DFT results

According to HSE, monoclinic Cu₂Ga₂TeS₃(001) surface (C2, monoclinic) (outermost layer S, subsurface Ga, from the bulk band edges) has an electron affinity of 4.24 eV.
At the HSE level, monoclinic fergusonite lutetium niobate(110) surface (outermost layer LuO, subsurface O, from the bulk band edges) shows an electron affinity of 1.37 eV.
According to r²SCAN, the (110) surface of Al2TiO5 (Cmc21) (ending in 2 O over O, from the bulk band edges) has an electron affinity of 3.56 eV.
According to r²SCAN, the (001) surface of NdOCl (P4/nmm) (ending in Cl over Nd, from the bulk band edges) (remark: 4f levels left out) has an electron affinity of 2.33 eV.
At the HSE level, a (101) slab of monoclinic Zn₂MoO₄(SeO₃) (P2₁, monoclinic) (outermost layer O, subsurface O, Se (out of MoOSe), MoO (out of MoOSe), 2 O, ZnO₂ and Zn, from the bulk band edges) shows an electron affinity of 4.16 eV.
At the HSE level, a (112̄0) slab of rhombohedral indium gallium zinc oxide (ZnInGaO₄) (R3m, rhombohedral) (outermost layer ZnInGaO₄, subsurface ZnInGaO₄, from the bulk band edges) shows an electron affinity of 3.94 eV.
According to HSE, the (010) surface of RbNbO3 (P-1) (ending in half a plane of Rb over O, from the bulk band edges) has an electron affinity of -0.38 eV.
At the HSE level, the (001) surface of Cu2HgSiSe2S2 (C2) (ending in half a plane of Hg over Se, from the bulk band edges) shows an electron affinity of 4.22 eV.
According to r2SCAN+rVV10, monoclinic BaGeSiS₄(101̄) surface (P2₁/m, monoclinic) (outermost layer S, subsurface Ba, from the bulk band edges) has an electron affinity of 2.26 eV.
At the HSE level, a (110) slab of cubic hafnium oxysulfide (HfOS) (P2₁3, cubic) (outermost layer S, subsurface HfOS, from the bulk band edges) shows an electron affinity of 3.17 eV.
According to HSE, tetragonal Sr₂Ca₂As₂O(110) surface (I4/mmm, tetragonal) (outermost layer a half layer of Ca, subsurface Sr₂As₂O, from the bulk band edges) has an electron affinity of 0.91 eV.
At the r²SCAN level, the (10-10) surface of La3MgAlS7 (P63) (ending in S over S and La, from the bulk band edges) shows an electron affinity of 3.34 eV.
At the r2SCAN+U level, a (100) slab of orthorhombic CoFeO(PO₄) (Pnma, orthorhombic) (outermost layer O, subsurface Fe, from the bulk band edges) shows an electron affinity of 5.87 eV.
According to r2SCAN+rVV10, orthorhombic Ba₅As₄(001) surface (Cmce, orthorhombic) (outermost layer 2 Ba, subsurface As, from the bulk band edges) has an electron affinity of 1.28 eV.
According to r2SCAN+U+rVV10, the (110) surface of Cs3CoBr5 (I4/mcm) (ending in Cs over 2 Br, from the bulk band edges) has an electron affinity of 2.76 eV.
According to r²SCAN, the (02-21) surface of Cu4SnP10 (R3m) (ending in half a plane of P over Sn, 3 P and CuP3, from the bulk band edges) has an electron affinity of 4.56 eV.
According to HSE, monoclinic KVP₂S₇(021) surface (C2, monoclinic) (outermost layer S, subsurface S and V, from the bulk band edges) has an electron affinity of 4.31 eV.
According to r²SCAN, a (112̄0) slab of trigonal zinc titanium nitride (ZnTiN₂) (P3m1, trigonal) (outermost layer ZnTiN₂, subsurface ZnTiN₂, from the bulk band edges) has an electron affinity of 3.17 eV.
At the HSE level, the (110) surface of GeSb2Te4 (Pbam) (ending in Sb over 2 Te, from the bulk band edges) shows an electron affinity of 4.12 eV.
At the r²SCAN level, trigonal MgZn₇O₈(213̄0) surface (P3m1, trigonal) (outermost layer Zn₂O₂, subsurface Zn₂O₂ and Zn₂O₂, from the bulk band edges) shows an electron affinity of 4.75 eV.
According to r2SCAN+U, monoclinic SrAg₂NiF₆(001) surface (P2₁/c, monoclinic) (outermost layer F, subsurface 2 Ag, from the bulk band edges) has an electron affinity of 3.99 eV.
According to r2SCAN+rVV10, tetragonal Mg₄Te₃Se(100) surface (P4̄m2, tetragonal) (outermost layer Mg₂Te₂, subsurface Mg₂TeSe, from the bulk band edges) has an electron affinity of 3.52 eV.
According to r2SCAN+rVV10, a (101) slab of orthorhombic strontium zirconium selenide (SrZrSe₃) (Pnma, orthorhombic) (outermost layer Se, subsurface Sr, from the bulk band edges) has an electron affinity of 4.91 eV.
According to HSE, tetragonal Ag₂BeSiTe₄(001) surface (I4̄, tetragonal) (outermost layer a half layer of AgBe, subsurface 2 Te, from the bulk band edges) has an electron affinity of 4.04 eV.
At the r²SCAN level, trigonal Ba₃Zr₂TiO₉(101̄2) surface (P3̄m1, trigonal) (outermost layer a half layer of O, subsurface Ba₃Zr₂TiO₃, from the bulk band edges) shows an electron affinity of 3.25 eV.
At the r²SCAN level, a (001) slab of orthorhombic calcium thiogallate (CaGa₂S₄) (Fddd, orthorhombic) (outermost layer a half layer of Ca, subsurface S, from the bulk band edges) shows an electron affinity of 1.87 eV.
At the HSE level, the (010) surface of MgZnSe2 (Pmn21) (ending in ZnSe over MgSe, from the bulk band edges) shows an electron affinity of 3.81 eV.
According to HSE, orthorhombic SrIn₂Se₄(001) surface (Fddd, orthorhombic) (outermost layer a half layer of Se, subsurface In, In, 4 Se, In, In, 2 Se, 2 Sr, 2 Se, In, In, 4 Se, In, In, 2 Se and 2 Sr, from the bulk band edges) has an electron affinity of 4.20 eV.
At the r²SCAN level, hexagonal La₃NiInS₇(101̄0) surface (P6₃, hexagonal) (outermost layer S, subsurface S and La, from the bulk band edges) shows an electron affinity of 4.03 eV.
At the HSE level, a (101̄1) slab of rhombohedral potassium hexanitroruthenate(II) (K₄Ru(NO₂)₆) (R3̄, rhombohedral) (outermost layer O, subsurface KO, from the bulk band edges) shows an electron affinity of 2.48 eV.
At the r²SCAN level, rhombohedral NaSr₃SbO₆(101̄1) surface (R3̄c, rhombohedral) (outermost layer a half layer of NaSr, subsurface O, from the bulk band edges) shows an electron affinity of 0.76 eV.
According to HSE, hexagonal ScAlCO(101̄0) surface (P6₃mc, hexagonal) (outermost layer a half layer of Al₂O₂, subsurface ScC, from the bulk band edges) has an electron affinity of 2.24 eV.